Calculated properties

| formula | system | functional | remark | result |
|---|---|---|---|---|
| H₂O* + O* → 2 OH* on the Ru(101̄1) surface | - | rev-vdW-DF2 | - | stretched O-H bond length in the TS geometry (bond breaking) 1.05 Å; length of the forming H-O bond in the transition state 1.48 Å; transition-state imaginary-mode wavenumber with immobile slab atoms, sign dropped 179 cm-1; net Bader charge on the adsorbate in the activated complex -0.85 e; change in forward activation energy on including zero-point energy -0.04 eV |
| *H₂O + *Br → *HBr + *OH on MoSi₂(101̄1) (hexagonal, Si-terminated) | - | rev-vdW-DF2 | - | stretched O-H bond length in the TS geometry (bond breaking) 1.38 Å; length of the forming H-Br bond in the transition state 1.59 Å; transition-state imaginary-mode wavenumber with immobile slab atoms, sign dropped 193 cm-1; net Bader charge on the adsorbate in the activated complex -0.71 e; change in forward activation energy on including zero-point energy -0.13 eV |
| loss of one H atom from adsorbed HCOOH to the Rh(111) surface, leaving HCOO* and H*, at a CO precoverage of 6.0 per nm² | 1.01 nm² cell | rev-vdW-DF2 | - | stretched O-H bond length in the TS geometry (bond breaking) 1.38 Å; transition-state imaginary-mode wavenumber with immobile slab atoms, sign dropped 809 cm-1; net Bader charge on the adsorbate in the activated complex -0.20 e; change in forward activation energy on including zero-point energy -0.22 eV |
| the reaction N(CH3)2* + CH3OH* → HN(CH3)2* + CH3O* on W(110) | - | rev-vdW-DF2 | - | stretched O-H bond length in the TS geometry (bond breaking) 0.99 Å; length of the forming N-H bond in the transition state 2.35 Å; transition-state imaginary-mode wavenumber with immobile slab atoms, sign dropped 115 cm-1; net Bader charge on the adsorbate in the activated complex -0.52 e; change in forward activation energy on including zero-point energy -0.01 eV |
| surface reaction of acac ligands with adsorbed CH₃OH to adsorbed Hacac and CH₃O on Pt(111) | Hacac: acetylacetone (enol), acac: acetylacetonate | rev-vdW-DF2 | - | stretched O-H bond length in the TS geometry (bond breaking) 1.22 Å; length of the forming O-H bond in the transition state 1.22 Å; transition-state imaginary-mode wavenumber with immobile slab atoms, sign dropped 756 cm-1; net Bader charge on the adsorbate in the activated complex -0.27 e; change in forward activation energy on including zero-point energy -0.12 eV |
| surface reaction of acac ligands with adsorbed HCOOH to adsorbed Hacac and HCOO on Ni(111) | Hacac: acetylacetone (enol), acac: acetylacetonate | rev-vdW-DF2 | - | stretched O-H bond length in the TS geometry (bond breaking) 1.24 Å; length of the forming O-H bond in the transition state 1.19 Å; transition-state imaginary-mode wavenumber with immobile slab atoms, sign dropped 393 cm-1; net Bader charge on the adsorbate in the activated complex -1.10 e; change in forward activation energy on including zero-point energy -0.09 eV |
| HCOOH(ads) → HCOO(ads) + H(ads) on Mo(110) at an O precoverage of 6.2 nm⁻² | 1.12 nm² cell | rev-vdW-DF2 | the barrier may be too high, as the path starts above the reactants' lowest state | stretched O-H bond length in the TS geometry (bond breaking) 1.26 Å; transition-state imaginary-mode wavenumber with immobile slab atoms, sign dropped 1104 cm-1; net Bader charge on the adsorbate in the activated complex -0.39 e; change in forward activation energy on including zero-point energy -0.17 eV |
| the reaction H2O* → OH* + H* on Si-terminated PtSi(011) (axes b < a < c) | - | rev-vdW-DF2 | - | stretched O-H bond length in the TS geometry (bond breaking) 1.25 Å; transition-state imaginary-mode wavenumber with immobile slab atoms, sign dropped 1162 cm-1; net Bader charge on the adsorbate in the activated complex -0.29 e; change in forward activation energy on including zero-point energy -0.14 eV |